1. La3In2Ge (10-10) surface (P-3m1), 4.7 Å film: PBEsol surface energy 0.97 J/m²
2. In2Ga2P3As (0 1 0) surface (Cm), 6.0 Å film: HSE06 computed band gap 1.75 eV